crystal & symmetry & system & measured & theory & remark & result \\
\hline
BaOsF$_{6}$ & R$\bar{3}$m & - & - & HSE12 & doubtful & computed width of the largest electronic gap close to E$_{F}$ 2.860 eV \\
BaLa$_{2}$O$_{4}$ & Fd$\bar{3}$m & - & - & HSE06 hybrid DFT & - & computed width of the largest electronic gap close to E$_{F}$ 4.908 eV; computed electronic gap between occupied and empty levels 4.908 eV \\
LaYO$_{3}$ (lanthanum yttriate) & P$\bar{6}$m2 & point defect Ba$_{La}$, 1 in every 6 substituted & - & r2SCAN+SOC & - & computed width of the largest electronic gap close to E$_{F}$ 2.502 eV; computed electronic gap between occupied and empty levels 0.000 eV \\
Y2C3N6 & C2/m & Mn substituting for Y, 25% Mn & - & LDA+U & - & computed width of the largest electronic gap close to E$_{F}$ 1.742 eV; computed electronic gap between occupied and empty levels 0.000 eV \\
Ge$_{3}$Si & Pmm2 & point defect In$_{Ge}$ (next to 4 Ge), 1 in every 24 substituted & - & HSE06 hybrid DFT & - & computed width of the largest electronic gap close to E$_{F}$ 0.311 eV; computed electronic gap between occupied and empty levels 0.000 eV \\
Ge$_{2}$Sb$_{4}$SeTe$_{7}$ & Cm & point defect Ti$_{Sb}$ (site 1 of 4), 1 in every 12 substituted & - & HSE06 hybrid DFT & - & computed width of the largest electronic gap close to E$_{F}$ 0.429 eV; computed electronic gap between occupied and empty levels 0.429 eV; total spin moment per cell 1 μ_B; maximum site-projected spin moment 0.973 μ_B \\
cubic potassium metatantalate & - & point defect P$_{O}$, 1 in every 24 substituted & KTaO3 (Pm-3m): band gap = 3.5 eV (n-type) & HISS & doubtful & computed width of the largest electronic gap close to E$_{F}$ 1.526 eV \\
KCdCl$_{3}$ (potassium trichlorocadmate) & Imma & point defect Ga$_{Cd}$, 1 in every 6 substituted & - & DFT-LDA & - & computed width of the largest electronic gap close to E$_{F}$ 1.587 eV; computed electronic gap between occupied and empty levels 0.000 eV \\
Ga$_{4}$P$_{3}$Sb & I$\bar{4}$2m & point defect Si$_{P}$ (site 2 of 2), 1 in every 12 substituted & - & PBEsol+D3(BJ) & - & computed width of the largest electronic gap close to E$_{F}$ 0.537 eV; computed electronic gap between occupied and empty levels 0.000 eV \\
BaWN3 & P1 & O substituting for N (site 5 of 6), 1 in 18 & - & HSE06 hybrid DFT & - & computed width of the largest electronic gap close to E$_{F}$ 1.349 eV; computed electronic gap between occupied and empty levels 1.349 eV; total spin moment per cell 1 μ_B; maximum site-projected spin moment 0.246 μ_B \\
In$_{3}$AlN$_{4}$ & P3m1 & - & - & HSE06 hybrid DFT & - & computed width of the largest electronic gap close to E$_{F}$ 0.969 eV; computed electronic gap between occupied and empty levels 0.969 eV \\
In$_{3}$Ga$_{2}$N$_{5}$ & Cm & neutral point defect N$_{i}$, periodic cell with 30 atoms & - & HSE06 hybrid DFT & doubtful: the moment doesn't fit the electron count, so bands are partly filled on this k-mesh & computed width of the largest electronic gap close to E$_{F}$ 0.552 eV; computed electronic gap between occupied and empty levels 0.000 eV; total spin moment per cell 1.5 μ_B; maximum site-projected spin moment 0.483 μ_B \\
Sn$_{6}$SiO$_{8}$ & I$\bar{4}$m2 & point defect Ga$_{Sn}$, 1 in every 12 substituted & - & DD-r2SCANH & - & computed width of the largest electronic gap close to E$_{F}$ 1.792 eV; computed electronic gap between occupied and empty levels 1.792 eV; total spin moment per cell 1 μ_B; maximum site-projected spin moment 0.367 μ_B \\
gamma-dinickel orthosilicate & - & point defect Be$_{Ni}$, 25% Be-doped & - & HSE06 hybrid DFT & - & computed width of the largest electronic gap close to E$_{F}$ 4.561 eV; computed electronic gap between occupied and empty levels 4.561 eV; total spin moment per cell 6 μ_B; maximum site-projected spin moment 1.732 μ_B \\
RbKAuP & Amm2 & Si substituting for P (4-fold site), 1 in 8 & - & r2SCAN+D3(BJ)-ATM & doubtful & computed width of the largest electronic gap close to E$_{F}$ 0.555 eV \\
Ag3NO3Se & R3c & P substituting for N, 1 in 4 & - & HSE06 hybrid DFT & - & computed width of the largest electronic gap close to E$_{F}$ 1.758 eV; computed electronic gap between occupied and empty levels 1.758 eV \\
NiSnF$_{6}$ & R$\bar{3}$ & point defect Pt$_{Sn}$, 1 in every 4 substituted & - & DD-r2SCANH & - & computed width of the largest electronic gap close to E$_{F}$ 7.029 eV; computed electronic gap between occupied and empty levels 7.029 eV; total spin moment per cell 8 μ_B; maximum site-projected spin moment 1.851 μ_B \\
YGaAl$_{6}$N$_{8}$ & P$\bar{4}$2m & neutral point defect Ga$_{Al}$ (site 1 of 3), periodic cell with 32 atoms & - & B1WC & - & computed width of the largest electronic gap close to E$_{F}$ 3.902 eV; computed electronic gap between occupied and empty levels 3.902 eV \\
KYRuH6 & F-43m & Rb substituting for K, 1 in 8 & - & DFT-LDA & - & computed width of the largest electronic gap close to E$_{F}$ 2.059 eV; computed electronic gap between occupied and empty levels 2.059 eV \\
ScPbIO$_{6}$ & P312 & neutral point defect H$_{i}$, periodic cell with 27 atoms & - & r2SCAN meta-GGA & - & computed width of the largest electronic gap close to E$_{F}$ 1.168 eV; computed electronic gap between occupied and empty levels 0.712 eV \\
LaZnF$_{5}$ & C2/c & neutral point defect Cu$_{i}$, periodic cell with 28 atoms & - & N12-SX & doubtful & computed width of the largest electronic gap close to E$_{F}$ 1.884 eV \\
Mg$_{3}$CdZn$_{3}$O$_{7}$ & Cm & - & - & MS0 & - & computed width of the largest electronic gap close to E$_{F}$ 1.605 eV; computed electronic gap between occupied and empty levels 1.605 eV \\
Zn4S2SeTe & P3m1 & neutral Se-on-S antisite (site 2 of 4), 48-atom cell & - & HSE06 hybrid DFT & - & computed width of the largest electronic gap close to E$_{F}$ 1.282 eV; computed electronic gap between occupied and empty levels 1.282 eV \\
AgAuAl$_{2}$O$_{4}$ & P$\bar{6}$m2 & point defect Cd$_{Al}$, 1 in every 8 substituted & - & DFT (PBEsol) & - & computed width of the largest electronic gap close to E$_{F}$ 0.858 eV; computed electronic gap between occupied and empty levels 0.000 eV \\
ZrSn4S6Se4 & P3m1 & - & - & HSE06+D3(BJ) & - & computed width of the largest electronic gap close to E$_{F}$ 1.188 eV; computed electronic gap between occupied and empty levels 1.188 eV \\
K$_{3}$Cu$_{3}$As$_{2}$ & R$\bar{3}$m & - & - & DFT (PBEsol) & - & computed width of the largest electronic gap close to E$_{F}$ 1.167 eV; computed electronic gap between occupied and empty levels 1.167 eV \\
Ra$_{2}$FeTaO$_{6}$ & Fm$\bar{3}$m & - & - & r2SCAN meta-GGA & not the ground state & computed width of the largest electronic gap close to E$_{F}$ 1.247 eV; computed electronic gap between occupied and empty levels 1.247 eV \\
GaB$_{4}$P$_{5}$ & Imm2 & neutral point defect V$_{B}$ (site 2 of 2), periodic cell with 30 atoms & - & HSE06 hybrid DFT & - & computed width of the largest electronic gap close to E$_{F}$ 0.560 eV; computed electronic gap between occupied and empty levels 0.000 eV \\
CoAl$_{2}$TeO$_{8}$ & Cmmm & neutral point defect Co$_{Al}$, periodic cell with 24 atoms & - & r2SCAN+rVV10 & - & computed width of the largest electronic gap close to E$_{F}$ 0.271 eV; computed electronic gap between occupied and empty levels 0.271 eV \\
Gd$_{2}$V$_{2}$O$_{7}$ & P$\bar{1}$ & - & - & HSE06 hybrid DFT & not the ground state; doubtful & computed width of the largest electronic gap close to E$_{F}$ 2.366 eV \\
wurtz-kesterite Li$_{2}$CoSnS$_{4}$ & - & neutral point defect V$_{Sn}$, periodic cell with 32 atoms & undoped Li2CoSnS4 (monoclinic, Pc): band gap = 2.42 eV & HSE06 hybrid DFT & - & computed width of the largest electronic gap close to E$_{F}$ 1.223 eV; computed electronic gap between occupied and empty levels 1.223 eV; total spin moment per cell 16 μ_B; maximum site-projected spin moment 2.701 μ_B \\
2H-SiC & P63mc & - & band gap = 3.2 eV (2H) & HSE06 hybrid DFT & - & computed width of the largest electronic gap close to E$_{F}$ 3.165 eV; computed electronic gap between occupied and empty levels 3.165 eV \\